Simulation summary

Crystal; Space group; Case; Functional; Result
V3Al; Pm-3n; -; PBEsol; magnetic moment per atom 0.14 μB per atom
tetragonal PtWZr₆; I4/mmm; -0.8% axial strain in the [110] direction; PET-MAD-S 1.6 (machine-learned potential); volume 21.0 A^3/atom
MgZnIn2F6; Fm-3m; -; PET-MAD-S 1.6 (machine-learned potential); lowest Γ-point phonon frequency excluding acoustic modes (imaginary reported as negative) 54.95 cm-1
monoclinic AsCa₂Mg₂Sb₃Sr₂; Cm; -; HSE06; maximum zone-centre phonon frequency ω_max of the modelled cell 268.6 cm-1